Ga3AgAsPSe2 in P1 | OFR2 (remark: doubtful: it includes the strain energy of another functional's geometry) | heat of formation: -0.43 eV per atom
BiCu2SbS2Cl4 in Amm2 | LDA (remark: doubtful: it includes the strain energy of another functional's geometry) | heat of formation: -0.72 eV per atom
GaCo3Fe2 in Cmmm | vdW-DF-cx (remark: doubtful: it includes the strain energy of another functional's geometry) | heat of formation: -0.13 eV per atom
ZrAl4GeO10 in Amm2 | LAK (remark: doubtful: it includes the strain energy of another functional's geometry) | heat of formation: -3.07 eV per atom
ZrPd3SSe4 in P3m1 | PET-MAD-S 1.6 (machine-learned potential) (remark: doubtful: it includes the strain energy of another functional's geometry) | heat of formation: -0.58 eV per atom
HfZr3Pb2As2 in P3m1 | optB86b-vdW | heat of formation: -0.64 eV per atom
Zn5Pd4Pt in P4/mmm | PBEsol | heat of formation: -0.55 eV per atom
Ge3Se2S in Amm2 | LDA (remark: doubtful: it includes the strain energy of another functional's geometry) | heat of formation: -0.19 eV per atom